Crystal	Symmetry	System	Theory	Separation r(Ge–Ge) of the neighboring atoms pulled apart most when biaxially strained by 10% [angstrom]	Separation r(Ge–Ge) of the neighboring atoms pulled apart most when biaxially strained by 12% [angstrom]	Separation r(Ge–Ge) of the neighboring atoms pulled apart most when biaxially strained by 14% [angstrom]	Separation r(Ge–Ge) of the neighboring atoms pulled apart most when biaxially strained by 16% [angstrom]	Separation r(Ge–Ge) of the neighboring atoms pulled apart most when biaxially strained by 18% [angstrom]	Separation r(Ge–Ge) of the neighboring atoms pulled apart most when biaxially strained by 20% [angstrom]
Ge	Fd-3m	biaxial tension, εxx = εyy, σzz = 0, z ⊥ (111)	DFT-r2SCAN	2.645	2.685	2.724	2.765	2.806	2.849